r2SCAN predicts that the (1 0 0) facet of AlRh$_{6}$Ti$_{5}$ [#71] has a WF of 4.35 eV.
r2SCAN+rVV10 predicts that the (0 0 1) facet of Hf$_{8}$ON$_{2}$ [#12] has a WF of 4.03 eV.
r2SCAN gives the (1 0 $\bar{1}$) facet of AlZr$_{2}$Ge [#11] a WF of 3.12 eV.
r2SCAN predicts that the (1 1 $\bar{2}$) facet of AlOsCo$_{4}$ [#12] has a WF of 4.90 eV.
r2SCAN gives the (112) surface of Ti4MoIr3 [I4/mmm] a WF of 3.86 eV.
r2SCAN predicts that the (3 1 0) facet of MnMo$_{2}$B$_{2}$ [#127] has a WF of 4.29 eV.
r2SCAN gives the (2 1 1) facet of InAuZr$_{6}$ [#200] a WF of 3.68 eV.
r2SCAN predicts that the (11$\bar{2}$0) facet of SnHfCu$_{2}$ [#194] has a WF of 4.70 eV.
r2SCAN predicts that the (0 0 1) facet of Be$_{3}$Ta$_{2}$ [#63] has a WF of 4.60 eV.
r2SCAN predicts that the (11$\bar{2}$3) facet of Ti$_{9}$O$_{2}$N$_{4}$ [#165] has a WF of 3.95 eV.
r2SCAN+rVV10 gives the (1 1 0) facet of OsNiSb$_{4}$ [#10] a WF of 4.79 eV.
r2SCAN+D4 gives the (0 0 1) facet of Hf$_{2}$SiAsTe$_{2}$ [#115] a WF of 4.44 eV.
r2SCAN predicts that the (1 1 0) facet of B20 manganese monosilicide [#198] has a WF of 4.93 eV.
PBEsol predicts that the (1 0 0) facet of ε-SnAg$_{3}$ has a WF of 4.60 eV.
r2SCAN predicts that the (1 0 0) facet of SnRh$_{3}$B [#127] has a WF of 4.25 eV.
r2SCAN gives the (2 1 0) facet of GaNiNd [#62] (no spin) a WF of 3.42 eV.
r2SCAN+rVV10 gives the (1 1 $\bar{1}$) facet of GaY$_{6}$Te$_{2}$S$_{3}$ [#12] a WF of 2.32 eV.
r2SCAN+rVV10 gives the (3-1-21) surface of Ir3S8 [R-3] a WF of 5.48 eV.
r2SCAN predicts that the (0001) facet of ZnCu$_{3}$Li$_{2}$ [#166] has a WF of 3.44 eV.
r2SCAN predicts that the (0 0 1) facet of Cu$_{2}$NbTi [#129] has a WF of 3.89 eV.
r2SCAN gives the (1 1 0) facet of InMoHf$_{2}$ [#225] a WF of 4.46 eV.
r2SCAN gives the (1 0 5) facet of Au$_{2}$Cu$_{3}$ [#139] a WF of 4.82 eV.
r2SCAN gives the (11$\bar{2}$3) facet of Nb$_{5}$N$_{6}$ [#193] a WF of 3.77 eV.
r2SCAN predicts that the (110) surface of Ni2TaGa [Fm-3m] (no spin) has a WF of 4.54 eV.